DFT results

| crystal | symmetry | functional | plasma frequency [eV] | r.m.s. Fermi speed [×10⁵ m/s] | ρ0λ product [×10⁻¹⁶ Ω m²] | min. plasma freq. [eV] | maximum plasma frequency [eV] | figure of merit ρλ along the optimal transport axis [×10⁻¹⁶ Ω m²] |
|---|---|---|---|---|---|---|---|---|
| CaIr2Al5 | Immm | DFT (r2SCAN) | 4.61 | 5.87 | 14.3 | 3.84 | 5.54 | 9.90 |